DFT results

We ran r2SCAN+rVV10//rev-vdW-DF2 on the Mo(N(CH3)2) adsorbate on the Mo(110) slab (remark: the same calculation in rev-vdW-DF2 missed its lab check) and found that its formation energy referenced to solid Mo and gas-phase CH4, NH3 and H2 is 2.00 eV.
When F at an interstitial site in amorphous InGaZnO4 formed by cooling at 3 K/ps (fluoride site at q = -1, bond lengths F–Ga 2.07 Å and F–In 2.12 Å, EF at the CBM, referenced to ½F2) is calculated with HISS (remark: a learned potential made the glass; not checked against measurements; one site in one model), the formation energy at charge -1 is -3.66 eV.